Computed values

| formula | symmetry | system | functional | result |
|---|---|---|---|---|
| orthorhombic Ti$_2$N$_2$O | Cmc2$_1$ | +1.5% uniaxial deformation along [100] | DFT (LDA) | strain-induced change in total energy 1.216 meV/atom; uniaxial stress σ (positive in tension) 1.667 GPa |
| cubic SiC$_7$ | P$\bar{4}$3m | (001) plane strained biaxially by +2% | Tersoff (force field) | strain-induced change in total energy 13.17 meV/atom; average of the two in-plane principal stresses (tension taken as positive) 15.21 GPa |